Computed values

wurtzite GaN (P63mc), Al on Ga's site next to a vacancy of Ga, charge -1, spin 1, about C1 symmetry, nucleus: Ga with 4 N at 1.93 to 1.98 Å, 1.93 Å from the atom with the most spin by HSE06 (remark: the isotropic part lacks core polarization) -> gallium-69 hyperfine parameter along the principal axis of weakest coupling -47.0 MHz, gallium-69 hyperfine parameter along the principal axis of second-strongest coupling -48.0 MHz, ⁶⁹Ga principal hyperfine coupling constant (largest in magnitude) -48.3 MHz
IGZO (P2/m), interstitial F (F_i), Ga and Zn ordered in rows, charge 0, spin 1/2, about Cs symmetry, nucleus: Ga with 5 O at 1.94 to 2.11 Å and 1 F at 2.03 Å, 4.26 Å from the atom with the most spin by HSE06 (remark: the isotropic part lacks core polarization) -> gallium-69 hyperfine parameter along the principal axis of weakest coupling -6.89 MHz, gallium-69 hyperfine parameter along the principal axis of second-strongest coupling -8.10 MHz, ⁶⁹Ga principal hyperfine coupling constant (largest in magnitude) -8.31 MHz